DFT results

[HSE06 hybrid DFT] CdPd5Sb [P4/mmm]: DOS near E_F (about ±0.2 eV) = 0.233 states/eV per atom
[r2SCAN meta-GGA] Pb2Sb2Te3S2 [Cm]: calculated minimum vertical band gap = 0.452 eV
[SevenNet-0 (machine-learned potential)] LaY4LuO9 [Cm]: atomic volume = 14.4 A^3/atom
[r2SCAN meta-GGA] NaAs3O4Br2 [Amm2]: electron effective mass = 0.44 m0
[SOGGA11] GaNi3 [I4/mmm], uniaxial strain ε = -0.75% along [110] (remark: doubtful: the average over energy may be far from the value at the Fermi level itself, and can even change the other way): DOS near E_F (about ±0.2 eV) = 1.554 states/eV per atom
[r2SCAN meta-GGA] ScMoFe [Imma]: magnetic moment per atom = 0.34 μB per atom
[GGA-PBEsol] Ti2WMoCo8 [P3m1], +1.8% shear strain between [0001] and [1-100]: DOS near E_F (about ±0.4 eV) = 1.428 states/eV per atom, spin polarization around the Fermi energy = -12.04 %, maximum local spin moment = 0.785 Bohr magnetons, strain-induced change in total energy = 1.055 meV per atom, shearing stress (τ) = 1.570 GPa
[HSE06 hybrid DFT] In2AsAl2P5 [I-4m2]: DOS near E_F (about ±0.2 eV) = 0.077 states/eV per atom
[vdW-DF3-opt1] TlWCl6 [F-43m]: atomic volume = 27.4 A^3/atom
[PET-OMat-S (machine-learned potential)] La2CoNiCu2Si4 [P4mm], +1.5% biaxial strain in the (110) plane: atomic volume = 16.8 A^3/atom
[MACE-MPA-0 (machine-learned potential)] Ti5Ta4Pt [P4/mmm]: min. optical phonon freq. at Γ (imag. as negative) = 37.59 cm⁻¹
[r²SCAN+D3(BJ)] HfZr2S2Te4 [Cm], -2.4% biaxial strain in the (001) plane: atomic volume = 27.5 A^3/atom
[GGA-PBEsol] Sc2Cu2Al [P4/mbm]: reflectance (589 nm) = 59.81 %, refractive index at 589 nm = 2.664, extinction coefficient k at 589 nm = 3.618, refractive index at 193 nm = 1.480, extinction coefficient k at 193 nm = 2.126
[LDA+U] NbVO4 [P-421m]: magnetic moment per atom = 0.33 μB per atom
[r²SCAN+D3(BJ)] Sn2TaZrTe8 [P2/m]: DOS near E_F (about ±0.4 eV) = 0.403 states/eV per atom
[BLYP] CrAu2 [I4/mmm] (remark: doubtful: it includes the strain energy of another functional's geometry): formation energy = 0.12 eV/atom
[SevenNet-0 (machine-learned potential)] ZnIn4P4Te [R3m] (remark: without LO-TO splitting): top zone-centre optical mode = 328 cm⁻¹
[HSE06 hybrid DFT] Al5Ga3P7As [R3m], ε_biax = -1.5% in the (0001) plane: strain component in the direction normal to (0001) = 0.740 %
[GGA-PBEsol] PtMnS2 [R-3m]: magnetic moment per atom = 0.47 μB per atom
[HISS] C6H6N4O2 [P-1], ε_biax = +1% in the (100) plane: calculated electronic band gap = 4.57 eV
[DFT-LDA] PtSCl2 [P-1], ε_biax = +1.2% in the (100) plane: calculated minimum vertical band gap = 1.737 eV
[SCAN+rVV10] SbAsTe3 [P21/m]: atomic volume = 31.3 A^3/atom
[r2SCAN meta-GGA] MoLi2NaF6 [R-3] (remark: doubtful: two programs disagree under PBEsol): maximum local spin moment = 2.588 Bohr magnetons
[vdW-DF-C09] SnPbLa2O6 [R3] (remark: doubtful: it includes the strain energy of another functional's geometry): formation energy = -2.65 eV/atom